Simulation summary

crystal, space group, theory, remark, result
Gd₂NiO₄, I4/mmm, r²SCAN+U, has imaginary modes, lowest phonon frequency ω_min (imaginary shown as negative) -183 cm^-1; ω_max 802 cm^-1; highest Γ-point LO phonon wavenumber 789 cm^-1
Sr2ZnF6, Cmce, r2SCAN, has imaginary modes, lowest phonon frequency ω_min (imaginary shown as negative) -65 cm^-1; ω_max 536 cm^-1; highest Γ-point LO phonon wavenumber 536 cm^-1
BiInTe₃, P2₁/m, r²SCAN+rVV10, has imaginary modes, lowest phonon frequency ω_min (imaginary shown as negative) -12 cm^-1; ω_max 209 cm^-1
W₃Te₂Se₂S₂, P3m1, r²SCAN+rVV10, has imaginary modes, lowest phonon frequency ω_min (imaginary shown as negative) -9 cm^-1
Cs₃CeF₆, Fm-3m, r²SCAN+U, has imaginary modes, lowest phonon frequency ω_min (imaginary shown as negative) -93 cm^-1; ω_max 472 cm^-1
strontium selenite, P2₁/m, r2SCAN, has imaginary modes, lowest phonon frequency ω_min (imaginary shown as negative) -41 cm^-1; ω_max 823 cm^-1; highest Γ-point LO phonon wavenumber 823 cm^-1
Ba₄BiInO₈, Cmmm, r2SCAN, has imaginary modes, lowest phonon frequency ω_min (imaginary shown as negative) -20 cm^-1; ω_max 665 cm^-1
Ba₂Gd₂O₅, P4mm, r2SCAN, has imaginary modes, lowest phonon frequency ω_min (imaginary shown as negative) -107 cm^-1; ω_max 712 cm^-1; highest Γ-point LO phonon wavenumber 692 cm^-1
CaPdGeO₅, C2/c, r2SCAN, has imaginary modes, lowest phonon frequency ω_min (imaginary shown as negative) -17 cm^-1; ω_max 795 cm^-1; highest Γ-point LO phonon wavenumber 789 cm^-1
Ba2InSbSe5, Cmc21, r²SCAN+rVV10, has imaginary modes, lowest phonon frequency ω_min (imaginary shown as negative) -39 cm^-1; ω_max 237 cm^-1
SrY₂F₈, C2/m, r2SCAN, has imaginary modes, lowest phonon frequency ω_min (imaginary shown as negative) -50 cm^-1; ω_max 521 cm^-1; highest Γ-point LO phonon wavenumber 521 cm^-1
Bi₂Fe₂O₇, Fd-3m, r²SCAN+U, has imaginary modes, lowest phonon frequency ω_min (imaginary shown as negative) -77 cm^-1
K₂Au₂P₂Se₆, C2/m, r²SCAN+rVV10, has imaginary modes, lowest phonon frequency ω_min (imaginary shown as negative) -9 cm^-1; ω_max 511 cm^-1
Sn2PO4, C2, r²SCAN+rVV10, has imaginary modes, lowest phonon frequency ω_min (imaginary shown as negative) -56 cm^-1
AgTe, Pnma, r²SCAN+rVV10, has imaginary modes, lowest phonon frequency ω_min (imaginary shown as negative) -13 cm^-1; ω_max 155 cm^-1; highest Γ-point LO phonon wavenumber 155 cm^-1
AgCu₂InF₈, I-4, r2SCAN, has imaginary modes, lowest phonon frequency ω_min (imaginary shown as negative) -56 cm^-1; ω_max 541 cm^-1